(La, Ti)-codoped HfO2 in the antipolar Pbca structure (12.5% and 6.25% cation substitution, respectively, with compensating vacancies at 3.12% of O sites), stress-free, one quasi-random Hf26La4Ti2O62 cell by r2SCAN+rVV10 -> average Bader charge of La 2.15 e, average Bader charge of Hf 2.72 e, average Bader charge of Ti 2.32 e, average Bader charge of O -1.35 e
polar orthorhombic (Pca21) Hf0.5Zr0.5O2 with La on 6.25% of the cation sites and compensating vacancies on 1.56% of the O sites, clamped to the polar phase's (111) plane at +3% biaxial strain, in its own lowest orientation, one quasi-random Hf15Zr15La2O63 cell by r2SCAN+rVV10 -> average Bader charge of La 2.15 e, average Bader charge of Hf 2.73 e, average Bader charge of Zr 2.68 e, average Bader charge of O -1.36 e
polar orthorhombic ZrO2 whose cation sites are 12.5% La and 6.25% Ce, with 3.12% of the O sites vacant to compensate, stress-free, one quasi-random Zr26La4Ce2O62 cell by r2SCAN+rVV10 (remark: the polar phase is strongly distorted) -> average Bader charge of La 2.15 e, average Bader charge of Zr 2.68 e, average Bader charge of Ce 2.40 e, average Bader charge of O -1.34 e
La-substituted Pbca HfO2 (antipolar orthorhombic), La/(all cations) = 18.8%, compensating O vacancy site fraction = 4.69%, stress-free, one quasi-random Hf26La6O61 cell by r2SCAN+rVV10 (remark: the antipolar phase is strongly distorted) -> average Bader charge of La 2.14 e, average Bader charge of Hf 2.71 e, average Bader charge of O -1.37 e